Calculated properties

With ωB97M-V//ωB97X-D3(BJ), we obtain for the gas-phase HfF$_4$···In(CH$_3$)$_3$ adduct formed prior to ligand exchange to Hf(CH$_3$)F$_3$ and In(CH$_3$)$_2$F (singlet) (remark: not checked against measurements) an enthalpy at 298 K with respect to the infinitely separated reactants of -41.5 kJ mol⁻¹. Calculations on the product complex of the gas-phase ligand exchange Cu(dmap)2 + SiH(CH3)3 → CuH(dmap) + Si(CH3)3(OCH(CH2N(CH3)2)(CH3)) (doublet; dmap: 1-dimethylamino-2-propoxide) with ωB97M-V//ωB97X-D3(BJ) (remark: not checked against measurements) yield an enthalpy at 298 K with respect to the infinitely separated reactants of -58.6 kJ mol⁻¹. Calculations on the initial complex formed between Ta(CH$_3$)$_3$(OH)Cl and H$_2$O in the gas phase before protolytic cleavage to Ta(CH$_3$)$_3$(OH)$_2$ and HCl (singlet) with ωB97M-V//ωB97X-D3(BJ) (remark: not checked against measurements) yield an enthalpy at 298 K with respect to the infinitely separated reactants of -26.8 kJ mol⁻¹. Calculations on the reactant complex of the gas-phase ligand exchange TiH(N(CH3)2)2Cl + SiH4 → TiH2(N(CH3)2)2 + SiH3Cl (singlet) with PW6B95-D3(BJ)//ωB97X-D3(BJ) (remark: not checked against measurements) yield an enthalpy at 298 K with respect to the infinitely separated reactants of -8.2 kJ mol⁻¹. Calculations on the initial complex formed between SiH$_2$I$_2$ and SiHCl in the gas phase en route to the insertion product SiH$_2$ISiHClI (singlet) with PBE0-D3(BJ)//ωB97X-D3(BJ) (remark: not checked against measurements) yield an enthalpy at 298 K with respect to the infinitely separated reactants of -46.6 kJ mol⁻¹. With PBE0-D3(BJ)//ωB97X-D3(BJ), we obtain for the pre-reaction complex of the gas-phase protolysis WO(OH)3F + H2O → WO(OH)4 + HF (singlet) (remark: not checked against measurements) an enthalpy at 298 K with respect to the infinitely separated reactants of -43.7 kJ mol⁻¹. Calculations on the reactant complex of the gas-phase protolysis WOF4 + CH3CH(CH3)OH → WO(CH3CH(CH3)O)F3 + HF (singlet) with ωB97M-V//ωB97X-D3(BJ) (remark: not checked against measurements) yield an enthalpy at 298 K with respect to the infinitely separated reactants of -94.3 kJ mol⁻¹. Calculations on the product complex of the gas-phase protolysis WH2Cp2 + PH3 → WH2(PH2)Cp + CpH (singlet) with PW6B95-D3(BJ)//ωB97X-D3(BJ) (remark: not checked against measurements) yield an enthalpy at 298 K with respect to the infinitely separated reactants of 39.5 kJ mol⁻¹.